When CsPb2F5 (I4/mmm) is calculated with HSE06+BSE, the BSE refractive index at 589 nm is 2.021.

When SrBi2O6 (P-31m) (at 12 GPa) is calculated with HSE06+BSE, the BSE refractive index at 589 nm is 2.239.

When La₂PbTiO₆ (R3̄) is calculated with HSE06+BSE, the BSE refractive index at 589 nm is 2.607.

When Ca₂MgSe₃ (P3̄m1) (on the lattice of Ca2MgS3) is calculated with HSE06+BSE, the BSE refractive index at 589 nm is 2.650.